Simulation summary

LiMgPdSb (F-43m)
functional: PBEsol
density: 6.36 g/cm³
energy above competing phases: 54 meV/atom
states at Fermi level: 0.13 per eV per atom